First-principles data

Task: estimate the PBEsol on rescaled r²SCAN geometries result for the bound I–vacancy pair, with the vacancy on the Si site, in cubic CoSi (#198) (I next to 7 Co and 6 Si, including the vacancy's formation, I taken from I2 gas, removed Si referred to the pure element) (remark: not checked against measurements).
Answer: solution energy (without zero-point energy) 5.63 eV and solution energy (with zero-point energy from r2SCAN) 5.66 eV

Task: estimate the r2SCAN result for Be on Sc's site in ScAl (Pm-3m) (remark: not checked against measurements; may not be converged with the cell's size).
Answer: solution energy (against bulk Be and bulk Sc) 1.70 eV

Q: What does optB86b-vdW on r²SCAN geometries give for a substitutional Fe impurity at the C site (Fe(C)) in hexagonal WC (#187) (rich limits set by the pure elements or spontaneous vacancies, ignoring other compounds) (remark: not checked against measurements)?
A: The solution energy (W-rich, Fe from bulk Fe) is 5.81 eV and the solution energy (C-rich, Fe from bulk Fe) is 6.30 eV.

Task: estimate the PBE0-D3(BJ) on r²SCAN+rVV10 geometries result for one HF molecule in amorphous silicon nitride with excess silicon and 13 at.% incorporated H (SiN:H, simulated as Si₅₂N₅₆H₁₆) (at one cell's lowest site, centred 2.36 Å from the nearest atom of the undisturbed glass, closest contact H to N 1.64 Å) (remark: not checked against measurements; the glass is a bond-switching model; for the intact gas, which may also react with the glass).
Answer: solution energy (from the free gas, negative if bound) -0.47 eV

Q: What does RPBE on r²SCAN geometries give for a Ni interstitial (Niᵢ) in hexagonal NbSi₂ (#180) (remark: not checked against measurements)?
A: The solution energy (against bulk Ni) is 0.96 eV.

Task: estimate the rev-vdW-DF2 on r²SCAN+rVV10 geometries result for one H2 molecule in vitreous Hf₂Si₂O₅N₂ (at one cell's lowest site, centred 2.5 Å from the nearest atom of the undisturbed glass, closest contact H to O 2.47 Å) (remark: not checked against measurements; a learned potential made the glass).
Answer: solution energy (from the free gas, negative if bound) 0.08 eV

Task: estimate the optB86b-vdW on r²SCAN geometries result for a Fe interstitial (Feᵢ) in tetragonal Ti₂CN (#141) (an ordered alloy) (remark: not checked against measurements).
Answer: solution energy (against bulk Fe) 5.86 eV

Task: estimate the r2SCAN result for Co interstitial in a-Al₂SiO₅ (charge +2, Fermi level at mid-gap, mean over cells' lowest sites) (remark: not checked against measurements; a learned potential made the glass).
Answer: solution energy (against bulk Co) 1.57 eV and solution energy (against a free Co atom) -3.06 eV

Task: estimate the optB86b-vdW on r²SCAN geometries result for Pd on N's site in Nb2N (P-31m) (the lowest of the inequivalent sites) (remark: not checked against measurements).
Answer: solution energy (against bulk Pd and N2) 7.29 eV

Task: estimate the r2SCAN result for the bound P–vacancy pair, with the vacancy on the Rh site, in orthorhombic RhSi (#62) (P next to 5 Rh and 3 Si, one Si atom moved from its own site to a site of Rh, including the vacancy's formation, P taken from PH3 with release of H2, removed Rh referred to the pure element) (remark: not checked against measurements).
Answer: solution energy (without zero-point energy) 3.13 eV and solution energy (with zero-point energy) 2.95 eV

Q: What does RPBE on r²SCAN geometries give for a substitutional Si impurity at the Rh site (Si(Rh)) in cubic RhAl (#221) (remark: not checked against measurements)?
A: The solution energy (against bulk Si and bulk Rh) is 3.39 eV.

Task: estimate the r2SCAN result for In interstitial in a-W₂C (relaxed from the largest voids, mean over sites) (remark: not checked against measurements; a learned potential made the glass; an estimate, as the glass settled further at some sites).
Answer: solution energy (against bulk In) 2.30 eV